Calculated properties

Calculations on W4ReP4 (space group No. 87) with PET-OMAD, Reuss's bound at 300 K (on a structure that the potential relaxed and DFT didn't) yield a Reuss bulk modulus at 300 K by a learned potential of 200 GPa.